Calculated properties

Formula; Space group; System; Method; Remark; Result; expt.
NiCoZn2; C2/m; -; DFT (LDA); -; calculated bandgap 0.00 eV; -
Zn4RhSc; F-43m; under uniaxial strain of +1.2% in the [001] direction; PBEsol+DMFT; -; "largest screened d-shell local moment in the paramagnetic phase 0.008 Bohr magnetons; instantaneous d-shell moment (maximum over sites) 1.111 Bohr magnetons"; -
AuCs2Cl; Cmcm; -; hybrid DFT (HSE06); -; calculated Eg (direct) 0.944 eV; -
Ga6P2AsSb3; P3m1; -; r²SCAN0; -; calculated Eg (direct) 0.862 eV; -
AlAgSe2; P3m1; -; PBEsol+D3(BJ); -; calculated bandgap 0.98 eV; AlAgSe2 (chalcopyrite, I-42d): band gap = 2.55 eV
Zn4SeTe3; Pmm2; -; DFT (PBEsol); -; calculated Eg (direct) 0.995 eV; -
Al2LaB2; P-3m1; -; DFT (PBEsol); -; "300 K lattice-scattering resistivity in the basal plane 20.07 uOhm cm; e-ph resistivity at room temperature (I ∥ c) 19.53 uOhm cm; EPC constant λ 0.374; electron mean free path at room temperature 7.588 nm"; -
Sr4As2ClBr; P2/m; -; HSE12s; -; calculated Eg (direct) 2.001 eV; -
Al2SrC2; P-3m1; biaxial ε∥ = -0.5%, (0001) plane; DFT (r2SCAN); -; "lattice parameter a 3.501 Å; c 6.599 Å; volumetric mass density 3.926 g/cc; mean NN distance 2.228 Å; minimum first-shell coordination distance d_min of C 2.076 Å; maximum first-shell bond length around carbon 2.144 Å"; -
HfTi4ZrN6; P3m1; -; optB88-vdW; -; D(E) averaged from about 0.4 eV below to about 0.4 eV above EF 0.403 states/eV per atom; -
3C-SiC; F-43m; -; HSE06+BSE; -; refractive index at λ = 589 nm from the Bethe–Salpeter equation 2.741; refractive index = 2.6446 (β, at 616 nm)
In2Y2BN5; R-3m; -; PET-OMAD-S (machine-learned potential); -; volume per atom 11.7 Å³ per atom; -
CaSr2Se3; P-3m1; -; DFT (LDA); -; lowest zone-center optical phonon frequency (negative if imaginary) 84.01 1/cm; -
ZnRuLaB2; I-4m2; -; PET-OMat-S (machine-learned potential); -; bulk modulus B0 113 GPa; -
Hf3CO2; Immm; biaxial ε∥ = +2%, (001) plane; HISS+SOC; -; volume per atom 12.2 Å³ per atom; -
CaZrIr2; P4/mmm; -1.5% biaxial strain in the (001) plane; SOGGA; -; "E_strained − E_unstrained 6.955 meV atom⁻¹; mean biaxial stress (tension positive) -3.854 GPa"; -
AgPt8; I4/mmm; -; rev-vdW-DF2; -; D(E) averaged from about 0.4 eV below to about 0.4 eV above EF 1.404 states/eV per atom; -
CdBeSi2As4; I-4; -; DFT (r2SCAN); without LO-TO splitting; ω_max(Γ) 472 1/cm; -
AlGa2P3; P3m1; biaxial ε∥ = +1%, (0001) plane; hybrid DFT (HSE06); -; calculated bandgap 2.23 eV; -
Ir2CdAl; P4/mmm; on the lattice of Ir2ZnAl; DFT (PBEsol); -; lowest zone-center optical phonon frequency (negative if imaginary) 127.7 1/cm; -
ZrHfSi; P4/nmm; -; DFT (PBEsol); without LO-TO splitting; ω_max(Γ) 341 1/cm; -
GaInCu2Se4; I-42m; -; optB88-vdW; -; lowest zone-center optical phonon frequency (negative if imaginary) 57.41 1/cm; -
AlIn3Sb3As; Pmm2; -; hybrid DFT (HSE06); -; volume per atom 31.7 Å³ per atom; -
Zr4SiGe7; Cm; -; DFT (r2SCAN); -; volume per atom 18.1 Å³ per atom; -